[r2SCAN] La2Mg3Pt2Al (Cm): N(EF) including spin-orbit coupling = 0.47 per eV per atom, E_coh (SOC) = 4.14 eV per atom
[r2SCAN] AlTiTaO6 (P-31c): Vzz(Al) = 0.176 ×10²¹ V/m², asymmetry parameter of the electric field gradient at Al = 0.00, magnitude of e²qQ/h at the Al site = 0.623 MHz, highest Al NQR frequency = 0.187 MHz, Vzz(Ti) = 1.81 ×10²¹ V/m², asymmetry parameter of the electric field gradient at Ti = 0.00
[r2SCAN] Sr5ZnIn4 (P4/mmm): Fermi-level DOS projected onto Sr 4d orbitals (per eV per Sr atom) = 0.46, Fermi-level DOS projected onto Zn 3d orbitals (per eV per Zn atom) = 0.004, Fermi-level DOS projected onto In 5s orbitals (per eV per In atom) = 0.041, Fermi-level DOS projected onto In 5p orbitals (per eV per In atom) = 0.62
[r2SCAN+rVV10] CsYGeI6 (P312): number of electrons in occupied 5p states per Cs atom = 6.0, centroid of the occupied Cs 5p PDOS (E_VBM = 0) = -7.61 eV, number of electrons in occupied 4d states per Y atom = 1.8, number of electrons in occupied 4s states per Ge atom = 2.0, centroid of the occupied Ge 4s PDOS (E_VBM = 0) = -6.05 eV, number of electrons in occupied 4p states per Ge atom = 1.8
[r2SCAN] Pd5In (C2/m): CIELAB lightness = 82, redness (a*) = 1, CIE 1976 b* coordinate = 4, C* value in CIELAB color space = 4
[HSE06] RbLi6BiO6 (R-3m): theoretical direct band gap = 3.35 eV, theoretical electronic band gap Eg with SOC included = 3.27 eV, theoretical SOC-corrected minimum direct gap = 3.40 eV
[HSE06] DyYGeCl2 (P3m1) (remark: 4f levels left out): theoretical direct band gap = 0.94 eV
[r2SCAN] SrAu2Zn4 (P4_2/mnm): average net Bader charge per Sr atom = 1.42 e, average net Bader charge per Au atom = -1.13 e, average net Bader charge per Zn atom = 0.21 e